Relaxed structures from a DFT study of a Si vacancy near the interface of SiO2 on the polar faces of 4H-SiC (model 4)

They can include metastable forms and reference structures, such as a clean host or a free molecule. Learned potentials proposed many of the starting structures, and made any amorphous part.

A periodic cell (C92H8O62Si117, charge -1, net moment 3 μB), relaxed in r2SCAN:
279
Lattice="11.0972 0 0 -0.4268 11.089 0 -0.2095 -0.4619 25.8273" pbc="T T T"
C 8.899 4.144 0.641
C 9.738 1.153 0.723
C 6.737 1.945 0.69
C 0.763 3.342 0.737
C 10.41 9.316 0.714
C 7.212 9.984 0.663
C 1.561 0.244 0.831
C 3.739 2.541 0.827
C 5.936 4.716 0.8
C 2.963 5.516 0.787
C -0.02 6.3 0.778
C 8.124 7.082 0.788
C 5.144 7.701 0.777
C 4.266 10.752 0.758
Si 6.366 0.191 1.27
Si 8.458 2.403 1.306
Si 3.868 8.961 1.274
Si 8.948 10.49 1.273
Si 3.332 0.798 1.406
Si 0.337 1.616 1.376
Si 2.481 3.806 1.371
Si 10.596 4.586 1.357
Si 7.65 5.336 1.362
Si 4.66 6.001 1.351
Si 1.686 6.71 1.41
Si 9.845 7.574 1.368
Si 6.812 8.257 1.366
Si 5.438 3.051 1.508
C 0.495 10.053 1.488
C 0.721 9.798 3.024
C 6.344 0.139 3.196
C 0.34 1.626 3.249
C 8.457 2.366 3.214
C 10.585 4.57 3.244
C 4.64 6.016 3.246
C 9.762 7.534 3.248
C 6.763 8.273 3.246
C 3.745 8.976 3.167
C 8.884 10.485 3.183
C 3.338 0.856 3.273
C 5.464 3.066 3.34
C 2.481 3.813 3.261
C 7.615 5.311 3.251
C 1.631 6.75 3.274
Si 1.616 0.381 3.848
Si 5.046 7.756 3.846
Si 2.028 8.518 3.762
Si 10.163 9.269 3.832
Si 7.186 9.999 3.848
Si 4.202 10.713 3.837
Si 9.732 1.121 3.852
Si 6.767 1.842 3.887
Si 3.75 2.577 3.914
Si 0.769 3.341 3.881
Si 8.887 4.075 3.878
Si 5.913 4.806 3.9
Si 2.925 5.534 3.885
Si -0.078 6.287 3.886
Si 8.046 7.04 3.873
C 1.624 0.369 5.734
C 9.734 1.116 5.743
C 5.042 7.774 5.731
C 2.04 8.53 5.684
C 10.175 9.262 5.723
C 7.186 9.994 5.739
C 4.203 10.715 5.729
C 6.765 1.847 5.767
C 3.76 2.584 5.779
C 0.771 3.332 5.758
C 8.888 4.068 5.76
C 5.909 4.808 5.77
C 2.918 5.546 5.756
C -0.079 6.29 5.76
C 8.037 7.032 5.753
Si 11.018 -0.11 6.383
Si 8.039 0.618 6.404
Si 5.053 1.349 6.394
Si 2.05 2.098 6.393
Si 10.165 2.836 6.402
Si 7.187 3.574 6.409
Si 4.197 4.315 6.396
Si 1.205 5.056 6.388
Si 9.312 5.794 6.395
Si 6.322 6.539 6.384
Si 3.328 7.288 6.357
Si 0.351 8.025 6.37
Si 8.465 8.762 6.376
Si 5.481 9.493 6.384
Si 2.487 10.232 6.366
C 11.023 -0.107 8.272
C 8.039 0.619 8.295
C 5.058 1.352 8.283
C 2.055 2.103 8.276
C 10.167 2.831 8.298
C 7.19 3.574 8.299
C 4.198 4.311 8.27
C 1.207 5.051 8.263
C 9.313 5.79 8.277
C 6.316 6.534 8.265
C 3.334 7.28 8.251
C 0.353 8.021 8.265
C 8.464 8.758 8.267
C 5.482 9.494 8.28
C 2.493 10.233 8.261
Si 1.641 0.378 8.901
Si 9.739 1.104 8.941
Si 6.761 1.85 8.935
Si 3.771 2.586 8.895
Si 0.777 3.338 8.922
Si 8.899 4.069 8.937
Si 5.899 4.804 8.908
Si 2.915 5.544 8.886
Si -0.068 6.282 8.892
Si 8.023 7.025 8.885
Si 5.04 7.769 8.904
Si 2.065 8.51 8.904
Si 10.171 9.261 8.901
Si 7.191 9.985 8.928
Si 4.197 10.718 8.925
C 8.018 7.019 10.745
C 1.647 0.386 10.771
C 9.734 1.098 10.84
C 6.766 1.852 10.828
C 3.776 2.582 10.762
C 0.777 3.343 10.811
C 8.907 4.071 10.833
C 5.894 4.794 10.786
C 2.917 5.529 10.753
C -0.061 6.279 10.759
C 5.043 7.764 10.784
C 2.074 8.503 10.778
C 10.177 9.262 10.775
C 7.193 9.986 10.823
C 4.199 10.719 10.815
Si 9.745 7.517 11.325
Si 3.354 0.881 11.431
Si 0.357 1.607 11.419
Si 5.455 3.067 11.439
Si 2.509 3.796 11.416
Si 7.596 5.295 11.412
Si 4.607 6.038 11.394
Si 1.651 6.771 11.4
Si 6.756 8.257 11.421
Si 0.805 9.745 11.411
Si 6.336 0.125 11.47
Si 8.472 2.352 11.488
Si 10.613 4.59 11.499
Si 3.768 8.989 11.484
Si 8.899 10.45 11.518
C 9.73 7.506 13.128
C 1.681 6.702 13.246
C 3.395 1.029 13.346
C 0.343 1.611 13.275
C 2.622 3.669 13.316
C 7.557 5.277 13.293
C 4.589 6.038 13.264
C 6.776 8.246 13.308
C 0.841 9.79 13.261
C 6.346 0.14 13.367
C 8.455 2.366 13.411
C 5.304 3.02 13.357
C 3.792 9.003 13.379
C 10.633 4.603 13.485
C 8.899 10.423 13.519
C 3.766 2.575 13.778
Si 8.089 7.021 13.813
Si 1.663 0.41 13.883
Si 5.802 4.786 13.887
Si 2.914 5.468 13.884
Si 5.073 7.733 13.907
Si 4.19 10.744 13.945
Si 9.768 1.104 13.993
Si 6.726 1.867 13.998
Si 0.842 3.291 13.961
Si 8.858 4.12 14.016
Si -0.031 6.489 13.968
Si 10.321 9.085 13.979
Si 7.13 9.946 14.037
Si 1.908 8.425 14.127
H 3.751 2.589 14.871
C 0.202 7.962 15.196
O 8.367 6.98 15.436
O 1.505 0.482 15.536
O 5.642 4.902 15.52
O 2.804 5.369 15.521
O 5.346 7.512 15.533
O 10.038 1.201 15.633
O 6.918 1.923 15.636
O 0.845 3.038 15.615
O 4.252 10.68 15.597
O 8.609 4.36 15.65
O 6.768 9.874 15.674
Si 0.447 1.549 16.173
H 0.27 8.036 16.271
Si 8.427 5.754 16.492
Si 5.583 6.217 16.491
Si 5.448 10.212 16.587
Si 2.876 5.477 17.121
Si 6.724 1.842 17.23
O 7.009 6.018 17.303
O 9.73 5.761 17.452
O 4.278 6.263 17.467
O 6.241 0.351 17.576
O 5.538 2.873 17.592
O 1.413 6.056 17.558
O 4.891 9.179 17.735
O 0.53 1.457 17.77
O 3.187 4.101 17.934
O 8.024 2.014 18.21
Si -0.052 6.204 18.258
O -0.339 7.761 18.63
Si 4.474 3.429 18.662
Si 0.249 0.861 19.236
O 10.504 10.367 19.188
Si 4.674 9.568 19.301
O 4.064 -0.293 19.54
O 3.792 2.255 19.497
O 0.011 5.267 19.612
O 5.387 4.313 19.699
Si 0.013 8.947 19.663
O 10.115 1.744 19.849
Si 8.493 1.953 19.774
O 1.621 9.025 19.774
O 6.115 9.81 19.961
O 1.632 0.905 20.092
O 4.078 8.313 20.149
Si 3.253 0.935 20.201
O 2.24 6.471 20.244
O 7.923 3.364 20.39
Si 2.578 8.018 20.604
O 7.895 0.752 20.707
Si 1.071 5.477 20.796
Si 6.446 3.887 20.861
Si 7.089 10.324 21.113
O -0.45 8.478 21.152
O 8.386 9.385 21.198
O 1.8 4.169 21.426
O 5.814 2.602 21.612
O 8.588 6.779 21.727
O 3.654 1.064 21.782
O 6.568 5.145 21.872
Si 9.254 8.244 21.924
O 0.438 6.206 22.115
O 2.253 8.209 22.198
Si 4.585 2.144 22.531
O 6.435 10.083 22.584
Si 7.506 6.119 22.748
Si 2.462 4.364 22.913
O 3.787 3.484 22.964
Si 1.504 7.039 23.043
O 2.698 5.938 23.307
O 6.649 7.397 23.37
O 9.35 8.341 23.563
Si 6.214 8.955 23.735
O 5.219 1.527 23.899
O 8.26 5.179 23.883
O 7.669 2.557 24.045
O 4.613 9.004 23.993
O 10.14 3.231 24.103
O 1.473 3.938 24.093
O -0.092 10.109 24.091
O 1.066 1.427 24.233
O 2.475 10.652 24.191
O 0.636 7.587 24.288
Si 8.672 3.735 24.577
Si 10.539 8.668 24.636
Si 0.491 2.852 24.728
Si 1.435 -0.043 24.781
Si 6.288 2.28 24.862
O 7.041 9.5 25.027
Si 3.498 9.664 24.956
O 5.747 3.839 25.207
H 9.534 0.704 25.451
H 2.734 5.1 25.526
H -0.214 5.836 25.511
H 7.887 6.619 25.524
H 4.92 7.183 25.511
H 3.595 2.1 25.561
O 2.662 8.442 25.721

A periodic cell (C92H8O62Si117, charge -1, net moment 3 μB), relaxed in r2SCAN:
279
Lattice="11.0972 0 0 -0.4268 11.089 0 -0.2095 -0.4619 25.8273" pbc="T T T"
C 8.908 4.138 0.637
C 9.721 1.146 0.723
C 6.697 1.915 0.677
C 0.766 3.335 0.741
C 10.393 9.322 0.724
C 7.189 9.963 0.653
C 4.14 10.631 0.746
C 1.537 0.238 0.845
C 3.73 2.514 0.838
C 5.942 4.708 0.817
C 2.965 5.494 0.802
C 0.017 6.329 0.764
C 8.12 7.072 0.783
C 5.109 7.698 0.784
O 2.366 8.234 0.893
Si 6.307 0.137 1.266
Si 8.441 2.387 1.302
Si 8.927 10.486 1.275
Si 3.293 0.769 1.418
Si 0.32 1.613 1.38
Si 2.481 3.792 1.384
Si 10.614 4.598 1.35
Si 7.656 5.328 1.366
Si 4.662 5.988 1.364
Si 1.738 6.763 1.359
Si 9.845 7.575 1.363
Si 6.792 8.241 1.36
Si 3.812 8.896 1.371
Si 5.427 3.037 1.512
C 0.459 10.068 1.512
C 0.713 9.804 3.039
C 6.334 0.132 3.192
C 8.452 2.365 3.211
C 10.592 4.577 3.239
C 1.647 6.774 3.234
C 9.764 7.535 3.244
C 6.766 8.264 3.245
C 3.785 8.983 3.241
C 8.876 10.483 3.186
C 3.336 0.846 3.284
C 0.334 1.628 3.253
C 5.462 3.062 3.343
C 2.481 3.811 3.271
C 7.62 5.307 3.254
C 4.647 6.016 3.259
Si 2.041 8.529 3.78
Si 10.159 9.269 3.837
Si 7.182 9.992 3.847
Si 1.609 0.382 3.858
Si 9.727 1.119 3.854
Si 6.764 1.838 3.885
Si 3.748 2.573 3.921
Si 0.768 3.341 3.884
Si 8.893 4.075 3.875
Si 5.917 4.803 3.905
Si 2.925 5.543 3.879
Si -0.062 6.298 3.871
Si 8.051 7.036 3.873
Si 5.06 7.754 3.878
Si 4.207 10.71 3.868
C 1.623 0.369 5.743
C 9.732 1.114 5.746
C 2.041 8.53 5.696
C 10.173 9.26 5.728
C 7.184 9.991 5.741
C 6.765 1.843 5.767
C 3.76 2.583 5.785
C 0.77 3.332 5.761
C 8.891 4.066 5.758
C 5.912 4.804 5.775
C 2.917 5.549 5.754
C -0.071 6.291 5.75
C 8.041 7.03 5.755
C 5.052 7.767 5.755
C 4.206 10.72 5.752
Si 11.016 -0.112 6.387
Si 8.038 0.616 6.406
Si 5.055 1.352 6.405
Si 2.049 2.099 6.398
Si 10.165 2.834 6.404
Si 7.19 3.571 6.409
Si 4.197 4.316 6.396
Si 1.207 5.056 6.388
Si 9.319 5.793 6.391
Si 6.328 6.534 6.395
Si 3.331 7.286 6.365
Si 0.352 8.024 6.374
Si 8.464 8.76 6.379
Si 5.482 9.492 6.397
Si 2.487 10.234 6.376
C 11.022 -0.109 8.276
C 8.038 0.617 8.298
C 5.058 1.353 8.292
C 2.054 2.103 8.281
C 10.167 2.829 8.301
C 7.191 3.571 8.3
C 4.198 4.311 8.271
C 1.207 5.051 8.265
C 9.316 5.788 8.275
C 6.319 6.53 8.273
C 3.334 7.279 8.258
C 0.352 8.02 8.269
C 8.464 8.757 8.271
C 5.483 9.493 8.29
C 2.492 10.233 8.269
Si 1.64 0.378 8.906
Si 9.738 1.103 8.944
Si 6.762 1.849 8.94
Si 3.771 2.587 8.899
Si 0.777 3.338 8.924
Si 8.9 4.068 8.938
Si 5.899 4.802 8.911
Si 2.915 5.543 8.889
Si -0.068 6.281 8.894
Si 8.025 7.023 8.888
Si 5.042 7.767 8.909
Si 2.064 8.509 8.908
Si 10.17 9.259 8.905
Si 7.191 9.984 8.934
Si 4.197 10.719 8.931
C 8.018 7.017 10.749
C 1.645 0.385 10.776
C 9.734 1.097 10.844
C 6.766 1.851 10.832
C 3.775 2.582 10.766
C 0.776 3.343 10.814
C 8.906 4.071 10.834
C 5.893 4.792 10.79
C 2.915 5.528 10.755
C -0.062 6.278 10.762
C 5.043 7.763 10.789
C 2.072 8.503 10.782
C 10.176 9.261 10.78
C 7.193 9.984 10.828
C 4.198 10.719 10.82
Si 9.744 7.516 11.33
Si 3.352 0.881 11.434
Si 0.355 1.607 11.423
Si 5.455 3.065 11.444
Si 2.507 3.796 11.419
Si 7.595 5.294 11.415
Si 4.605 6.037 11.397
Si 1.65 6.77 11.402
Si 6.755 8.255 11.424
Si 0.804 9.744 11.415
Si 6.335 0.123 11.473
Si 8.471 2.351 11.49
Si 10.611 4.59 11.502
Si 3.767 8.988 11.487
Si 8.899 10.449 11.522
C 9.727 7.505 13.132
C 1.678 6.702 13.247
C 3.393 1.029 13.35
C 0.342 1.611 13.279
C 2.62 3.669 13.318
C 7.554 5.276 13.296
C 4.585 6.037 13.267
C 6.774 8.243 13.311
C 0.839 9.791 13.267
C 6.345 0.137 13.368
C 8.454 2.365 13.412
C 5.303 3.017 13.363
C 3.79 9.002 13.38
C 10.629 4.603 13.487
C 8.898 10.423 13.525
C 3.764 2.574 13.782
Si 8.086 7.019 13.818
Si 1.662 0.41 13.888
Si 5.797 4.784 13.891
Si 2.909 5.469 13.884
Si 5.07 7.732 13.909
Si 4.188 10.743 13.944
Si 9.767 1.104 13.997
Si 6.727 1.862 14
Si 0.84 3.293 13.961
Si 8.854 4.118 14.018
Si -0.033 6.488 13.971
Si 10.32 9.084 13.983
Si 7.128 9.944 14.039
Si 1.906 8.424 14.129
H 3.748 2.588 14.875
C 0.201 7.959 15.199
O 8.362 6.975 15.441
O 1.503 0.487 15.542
O 5.627 4.901 15.524
O 2.786 5.377 15.522
O 5.337 7.512 15.536
O 10.037 1.206 15.637
O 6.932 1.902 15.637
O 0.843 3.046 15.614
O 4.247 10.679 15.596
O 8.596 4.354 15.652
O 6.765 9.87 15.675
Si 0.446 1.559 16.174
H 0.271 8.031 16.274
Si 8.412 5.748 16.496
Si 5.567 6.216 16.494
Si 5.442 10.206 16.583
Si 2.863 5.464 17.121
Si 6.737 1.821 17.23
O 6.994 6.016 17.305
O 9.711 5.745 17.461
O 4.259 6.262 17.468
O 6.23 0.34 17.58
O 5.561 2.864 17.586
O 1.393 6.01 17.581
O 4.883 9.175 17.731
O 0.53 1.487 17.773
O 3.2 4.08 17.909
O 8.037 1.966 18.213
Si -0.075 6.207 18.262
Si 4.488 3.422 18.644
O -0.343 7.78 18.571
O 10.507 10.373 19.145
Si 0.256 0.862 19.227
Si 4.699 9.556 19.301
O 3.804 2.249 19.483
O 4.108 -0.297 19.599
Si 0.023 8.955 19.609
O 5.401 4.321 19.669
O -0.056 5.338 19.663
O 1.632 9.031 19.709
Si 8.496 1.915 19.781
O 10.117 1.716 19.866
O 6.155 9.762 19.946
O 1.645 0.889 20.076
O 4.088 8.289 20.116
Si 3.264 0.939 20.206
O 2.205 6.487 20.25
O 7.939 3.342 20.366
Si 2.58 8.034 20.565
O 7.884 0.725 20.728
Si 6.467 3.885 20.821
Si 1.012 5.546 20.838
O -0.437 8.483 21.096
Si 7.086 10.289 21.132
O 8.407 9.392 21.267
O 1.714 4.223 21.461
O 5.816 2.603 21.557
O 8.624 6.764 21.699
O 3.627 1.122 21.794
O 6.61 5.127 21.844
Si 9.298 8.223 21.917
O 0.434 6.303 22.174
O 2.279 8.268 22.151
Si 4.568 2.235 22.483
O 6.372 10 22.574
Si 7.562 6.081 22.724
O 3.8 3.601 22.868
Si 2.442 4.429 22.913
Si 1.548 7.136 23.052
O 2.699 5.996 23.321
O 6.699 7.334 23.37
O 9.436 8.269 23.555
Si 6.213 8.865 23.739
O 5.179 1.665 23.871
O 8.323 5.141 23.85
O 7.678 2.541 24.052
O 10.172 3.169 24.106
O 1.502 3.951 24.114
O 4.608 8.824 24.072
O -0.173 10.182 24.122
O 2.426 10.462 24.215
O 1.189 1.431 24.261
O 0.778 7.741 24.336
Si 8.708 3.704 24.571
Si 0.538 2.835 24.735
Si -0.534 8.701 24.652
Si 3.963 10.217 24.707
Si 1.448 -0.072 24.799
Si 6.285 2.309 24.86
O 7.059 9.445 25.014
O 5.769 3.866 25.218
H 9.524 0.695 25.452
H 2.76 5.058 25.54
H -0.21 5.847 25.495
H 7.883 6.603 25.519
H 4.849 7.208 25.519
H 3.58 2.094 25.572

A periodic cell (C92H8O62Si117, charge -2, net moment 2 μB), relaxed in r2SCAN:
279
Lattice="11.0972 0 0 -0.4268 11.089 0 -0.2095 -0.4619 25.8273" pbc="T T T"
C 9.715 1.143 0.734
C 6.709 1.909 0.694
C 0.75 3.339 0.743
C 8.903 4.152 0.658
C 5.077 7.673 0.749
C 10.378 9.322 0.713
C 7.183 9.968 0.687
C 1.54 0.235 0.831
C 3.719 2.523 0.837
C 5.934 4.69 0.813
C 2.946 5.495 0.809
C 0.031 6.345 0.814
C 8.094 7.08 0.8
C 4.174 10.673 0.763
Si 3.555 8.755 1.157
Si 6.289 0.132 1.272
Si 8.439 2.392 1.312
Si 4.647 5.972 1.343
Si 8.918 10.483 1.292
Si 3.313 0.768 1.402
Si 0.32 1.609 1.375
Si 2.468 3.803 1.376
Si 10.618 4.618 1.367
Si 7.638 5.331 1.372
Si 1.796 6.867 1.42
Si 9.834 7.572 1.37
Si 6.741 8.245 1.361
Si 5.419 3.028 1.508
C 0.496 10.027 1.482
C 0.707 9.79 3.034
C 6.323 0.126 3.2
C 8.444 2.36 3.221
C 4.63 6.007 3.248
C 6.741 8.262 3.247
C 3.737 8.966 3.188
C 8.87 10.479 3.2
C 3.324 0.844 3.277
C 0.326 1.621 3.253
C 5.452 3.056 3.344
C 2.47 3.805 3.271
C 10.579 4.57 3.255
C 7.604 5.304 3.261
C 1.63 6.756 3.3
C 9.748 7.532 3.256
Si 1.605 0.371 3.845
Si 5.015 7.762 3.838
Si 2.038 8.515 3.785
Si 10.154 9.263 3.834
Si 7.165 9.988 3.844
Si 4.182 10.678 3.828
Si 9.72 1.115 3.854
Si 6.75 1.829 3.882
Si 3.736 2.564 3.912
Si 0.76 3.336 3.882
Si 8.88 4.072 3.877
Si 5.899 4.801 3.899
Si 2.911 5.535 3.883
Si -0.073 6.291 3.884
Si 8.03 7.038 3.87
C 1.615 0.363 5.741
C 5.035 7.763 5.741
C 2.029 8.527 5.713
C 10.166 9.256 5.733
C 7.175 9.986 5.743
C 4.193 10.711 5.739
C 9.725 1.111 5.751
C 6.755 1.839 5.77
C 3.752 2.577 5.785
C 0.762 3.327 5.765
C 8.88 4.063 5.765
C 5.901 4.8 5.776
C 2.912 5.54 5.765
C -0.087 6.287 5.768
C 8.027 7.027 5.758
Si 8.029 0.611 6.402
Si 5.044 1.34 6.392
Si 2.042 2.092 6.392
Si 10.157 2.831 6.402
Si 7.179 3.567 6.406
Si 4.189 4.309 6.396
Si 1.199 5.053 6.387
Si 9.306 5.791 6.393
Si 6.312 6.534 6.384
Si 3.322 7.283 6.362
Si 0.344 8.021 6.377
Si 8.455 8.757 6.375
Si 5.468 9.485 6.383
Si 2.481 10.228 6.372
Si 10.584 10.973 6.383
C 11.018 -0.111 8.278
C 8.033 0.615 8.299
C 5.053 1.348 8.29
C 2.05 2.1 8.282
C 10.162 2.828 8.304
C 7.185 3.569 8.303
C 4.194 4.306 8.276
C 1.202 5.048 8.27
C 9.307 5.786 8.282
C 6.312 6.528 8.271
C 3.33 7.275 8.262
C 0.346 8.017 8.277
C 8.458 8.754 8.273
C 5.477 9.489 8.287
C 2.488 10.232 8.273
Si 1.636 0.376 8.904
Si 9.734 1.101 8.94
Si 6.756 1.846 8.935
Si 3.767 2.582 8.895
Si 0.773 3.335 8.921
Si 8.895 4.066 8.936
Si 5.895 4.8 8.908
Si 2.911 5.541 8.888
Si -0.073 6.279 8.894
Si 8.018 7.021 8.885
Si 5.036 7.765 8.905
Si 2.06 8.506 8.906
Si 10.165 9.257 8.903
Si 7.185 9.981 8.928
Si 4.193 10.715 8.926
C 1.645 0.384 10.778
C 9.732 1.097 10.845
C 6.764 1.851 10.833
C 3.774 2.58 10.767
C 0.776 3.341 10.816
C 8.905 4.07 10.836
C 5.892 4.792 10.792
C 2.915 5.527 10.759
C -0.062 6.277 10.765
C 8.016 7.017 10.751
C 5.042 7.763 10.791
C 2.072 8.501 10.785
C 10.175 9.261 10.781
C 7.191 9.984 10.829
C 4.199 10.717 10.822
Si 9.743 7.515 11.327
Si 3.353 0.879 11.434
Si 0.355 1.605 11.421
Si 5.454 3.065 11.441
Si 2.508 3.795 11.418
Si 7.595 5.294 11.414
Si 4.606 6.037 11.396
Si 1.65 6.769 11.404
Si 6.755 8.255 11.423
Si 0.803 9.742 11.413
Si 6.334 0.123 11.473
Si 8.471 2.351 11.489
Si 10.612 4.589 11.5
Si 3.766 8.988 11.488
Si 8.898 10.449 11.519
C 9.73 7.505 13.131
C 0.345 1.61 13.279
C 2.623 3.669 13.319
C 7.559 5.277 13.298
C 4.591 6.039 13.269
C 1.682 6.702 13.253
C 6.777 8.247 13.312
C 0.842 9.788 13.265
C 6.348 0.14 13.373
C 3.398 1.028 13.351
C 8.458 2.367 13.415
C 5.305 3.021 13.362
C 3.793 9.003 13.385
C 10.634 4.602 13.488
C 8.901 10.424 13.525
C 3.767 2.575 13.783
Si 8.09 7.022 13.815
Si 1.666 0.408 13.88
Si 5.804 4.787 13.89
Si 2.917 5.47 13.886
Si 5.075 7.735 13.909
Si 9.771 1.104 13.997
Si 6.728 1.868 13.996
Si 0.844 3.291 13.96
Si 8.861 4.121 14.02
Si -0.03 6.49 13.971
Si 10.321 9.084 13.979
Si 7.133 9.946 14.042
Si 4.193 10.743 13.953
Si 1.909 8.425 14.136
H 3.751 2.59 14.876
C 0.197 7.962 15.2
O 8.368 6.985 15.438
O 1.513 0.479 15.534
O 5.652 4.908 15.525
O 2.817 5.373 15.526
O 5.354 7.519 15.536
O 10.046 1.202 15.638
O 6.924 1.93 15.632
O 0.852 3.039 15.615
O 4.263 10.678 15.608
O 8.622 4.368 15.658
O 6.778 9.877 15.682
Si 0.459 1.548 16.17
H 0.267 8.038 16.275
Si 8.441 5.763 16.498
Si 5.596 6.224 16.494
Si 5.461 10.219 16.6
Si 2.888 5.493 17.124
Si 6.739 1.856 17.227
O 7.02 6.024 17.308
O 9.744 5.782 17.457
O 4.291 6.277 17.47
O 6.261 0.366 17.578
O 5.553 2.888 17.587
O 1.427 6.08 17.555
O 0.565 1.455 17.763
O 4.918 9.19 17.758
O 3.202 4.118 17.936
O 8.048 2.04 18.19
Si -0.034 6.224 18.265
O -0.321 7.781 18.641
Si 4.493 3.449 18.661
Si 0.277 0.883 19.236
O -0.567 10.389 19.202
Si 4.666 9.59 19.319
O 4.04 -0.277 19.498
O 3.811 2.273 19.488
O 0.042 5.277 19.607
O 5.411 4.331 19.691
Si 0.031 8.964 19.682
O 10.155 1.797 19.82
Si 8.532 1.987 19.751
O 1.637 9.034 19.8
O 6.076 9.886 20.01
O 1.649 0.939 20.102
Si 3.27 0.956 20.195
O 2.268 6.48 20.247
O 4.083 8.34 20.18
O 7.951 3.391 20.367
Si 2.585 8.025 20.642
O 7.977 0.762 20.669
Si 1.101 5.482 20.799
Si 6.474 3.905 20.854
O 8.393 9.32 21.051
Si 7.155 10.343 21.089
O -0.425 8.493 21.169
O 1.826 4.167 21.417
O 5.858 2.602 21.585
O 8.626 6.77 21.742
O 3.699 1.072 21.762
O 6.587 5.165 21.86
Si 9.257 8.255 21.903
O 0.46 6.203 22.105
O 2.252 8.198 22.233
Si 4.628 2.154 22.515
O 6.647 10.147 22.611
Si 7.515 6.14 22.753
O 3.84 3.507 22.918
Si 2.486 4.348 22.911
Si 1.499 7.027 23.086
O 2.69 5.918 23.33
O 6.661 7.437 23.336
O 9.311 8.433 23.532
Si 6.294 9.014 23.727
O 5.254 1.533 23.876
O 8.235 5.196 23.899
O 4.705 9.203 23.891
O 7.689 2.559 24.068
O 10.149 3.312 24.105
O 1.529 3.853 24.083
O 0.016 10.035 24.061
O 2.952 -0.273 24.194
O 0.932 1.387 24.236
O 0.522 7.493 24.28
Si 8.67 3.759 24.6
Si 10.516 8.66 24.632
Si 0.475 2.848 24.737
Si 1.452 -0.043 24.78
Si 6.3 2.27 24.875
Si 3.538 9.731 24.881
O 7.094 9.482 25.056
O 5.754 3.825 25.213
O 2.697 8.426 25.345
H 9.513 0.686 25.462
H 2.714 5.096 25.549
H -0.176 5.868 25.548
H 7.859 6.609 25.536
H 4.892 7.126 25.482
H 3.578 2.084 25.571
